CaHgGe in P63/mmc, No. 194
functional: GGA-PBEsol
lowest optical phonon frequency at Γ (imaginary shown as negative): -93.68 cm-1

ZnMg2S3 in P3m1
functional: r²SCAN
calculated energy band gap: 3.21 eV

W2Mo in Cmcm, No. 63, under biaxial strain of +0.8% in the (001) plane
functional: r²SCAN
length of lattice vector a: 3.188 Å
lattice constant b: 13.52 Å
c-axis length: 4.443 Å
density: 16.08 g/cm3
mean NN distance: 2.734 Å
minimum first-shell distance around Mo: 2.734 Å

InAsS2 in C2/m, No. 12
functional: r²SCAN
hole eff. mass (directional harmonic avg.): 0.789 m₀

Ti2Ni6B in Fm-3m, No. 225
functional: BEEF-vdW
atomic volume: 11.6 A^3/atom

LaPd5Al4 in P4/mmm
functional: DFT-LDA
density of states within about 0.2 eV of the Fermi energy: 0.364 states/eV per atom

CsMg2I5 in C2
functional: PET-OMat-S (machine-learned potential)
atomic volume: 49.6 A^3/atom

Bi2OTe2 in P4/nmm, No. 129, at a pressure of 2 GPa
functional: TASK
hole eff. mass (directional harmonic avg.): 0.419 m₀

RuIr2Co in Pmmm, No. 47, magnetic moments in a 120° spiral
functional: DFT-LDA
net spin moment: 0.00 Bohr magnetons per atom

LiCuIn2Se2S2 in C2
functional: GGA-PBEsol
formation energy per atom: -0.68 eV per atom

Na2Zn2SbAs in P-4m2, No. 115
functional: SevenNet-l3i5 (machine-learned potential)
formation energy per atom: -0.25 eV per atom

Hg7Se5Te2 in R3m, on the lattice of Cd7Se5Te2
functional: GGA-PBEsol
calculated energy band gap: 0.00 eV

AgInOS in P21/c, No. 14
functional: GGA-PBEsol
mean In-site bond distance (CN = 3): 2.206 Å

Ca2NCl in R-3m
functional: PET-OMat-S (machine-learned potential)
atomic volume: 19.4 A^3/atom

B4 MgS, initially wurtzite
functional: r2SCAN-L
calculated energy band gap: 3.97 eV

Ta3Ni in Pm-3n, on the lattice of Ta3Ru
functional: r²SCAN
bulk elastic modulus: 181 GPa

CaLu2O4 in Fd-3m
functional: CAM-B3LYP
lowest optical phonon frequency at Γ (imaginary shown as negative): 76.96 cm-1

Ga5Al2As4Sb3 in R3m, No. 160
functional: PET-OMAD-S (machine-learned potential)
formation energy per atom: -0.22 eV per atom

Mn5Ni in P-62m
functional: LDA (VWN)
density of states within about 0.2 eV of the Fermi energy: 1.297 states/eV per atom

ZrSn2S4Se2 in Cm, No. 8, +2.4% uniaxial deformation along [010], cell otherwise fixed
functional: LAK
electron effective mass m*: 0.82 m₀

TaNbV2S6 in R3, No. 146
functional: PBEsol+DMFT
calculated energy band gap: 0.00 eV

KHgBr3 in Pm-3m, No. 221
functional: vdW-DF3-opt2
density of states within about 0.2 eV of the Fermi energy: 0.178 states/eV per atom
G_VRH: 8.10 GPa
isotropic Young's modulus in the Voigt–Reuss–Hill (VRH) scheme: 22.17 GPa
elastic modulus C11: 46.08 GPa
elastic modulus C12: 19.09 GPa
elastic modulus C44: 5.68 GPa

Ag4Cl2IBr in Aem2
functional: GFN1-xTB (tight binding)
electron effective mass m*: 0.70 m₀

Ca3GeO5 in P-43m, No. 215, under biaxial strain of -1.5% in the (001) plane
functional: vdW-DF2
atomic volume: 15.2 A^3/atom

HoSeH in P-6m2
functional: GGA-PBEsol
remark: not the ground state
calculated energy band gap: 0.00 eV

RbLiPtF6 in P312
functional: r²SCAN
remark: doubtful
electron effective mass m*: 7.59 m₀

1T-SiTe2 in P-3m1, No. 164
functional: DFT-LDA
density of states within about 0.2 eV of the Fermi energy: 0.493 states/eV per atom
average vF: 5.486 10⁵ m/s

beta-Cu3Ti
functional: HSE
calculated energy band gap: 0.00 eV

Sc2GeO5 in C2/c, No. 15
functional: AM05
electron effective mass m*: 1.08 m₀

CaLa2O4 in Fd-3m, No. 227
functional: r²SCAN
electron effective mass m*: 0.89 m₀

Ge7Si5 in Pm, No. 6
functional: PET-MAD-S 1.6 (machine-learned potential)
formation energy per atom: 0.00 eV per atom

C2H6Hg2O6S2 in C2/c, No. 15
functional: r2SCAN+D3(BJ)
remark: doubtful
hole eff. mass (directional harmonic avg.): 1.214 m₀